First-principles data

Crystal & Symmetry & Case & Theory & Remark & Single stable charge state of the dopant [e] \\
\hline
ZnTe & F-43m & interstitial Li & DD-RSH-CAM & the carriers may be the host's own; a lower state may be missing; a further charge may be stable; this method missed its lab check & 1 \\
InAlP$_{2}$ & P$\bar{4}$m2 & La substituting for In & r2SCAN with HSE06 band edges & - & 0.00 \\
α-As$_{2}$Te$_{3}$ & - & Rh substituting for As, 4i Wyckoff site, 6 Te neighbours, mean distance 2.87 Å & DD-RSH-CAM & a further charge may be stable; this method missed its lab check & 0.00 \\
Ge4SeS3 & P-1 & Mg on Ge's site, an ordered alloy, on the 2i site with 3 S neighbours at a mean 2.44 Å & DD-RSH-CAM & - & 0.00 \\